Simulation summary

According to r2SCAN meta-GGA, trigonal Ti₂MoCN₂ in P3m1 has a DOS within ~0.2 eV of E_F of 0.452 states/eV per atom.